compound; case; theory; remark; result
a rearranged form of amorphous HfO2 with F, after adsorbing 6.7 HF per nm²; 1.20 nm² cell; r2SCAN+rVV10; "a rebuilt layer, which a real surface needn't reach; one patch of a glass that a learned potential made"; "mean Bader charge of added H bonded to 1 O 0.65 e; mean H-O bond length for added H bonded to 1 O 0.980 Å"
O-deficient t-Hf0.5Zr0.5O2 (P42/nmc) with 1.56% of O sites vacant and uncompensated; stress-free, one quasi-random Hf16Zr16O63 cell; r2SCAN; the same calculation in r2SCAN+rVV10 missed its lab check; relative energy (polar Pca2_1 phase = 0) 53.8 meV per formula unit
the gas-phase dissociative ionization e⁻ + In(NEtMe)3 → In(NEtMe)2⁺ + NEtMe + 2 e⁻; -; PBE0-D3(BJ)//ωB97X-D3(BJ); not checked against measurements; Eth (thermochemical, 0 K) 8.17 eV
amorphous In2O3 with an O vacancy; 180-atom sample no. 5; DD-PBE0 + transition-state theory with r2SCAN prefactors; "a learned potential made the glass; not checked against measurements"; "activation energy of the defect's diffusivity at charge +2, 100 to 400 °C 1.14 eV; Arrhenius pre-exponential of the diffusivity as log10(D0 in cm²/s), q = +2, T = 100–400 °C -1.7"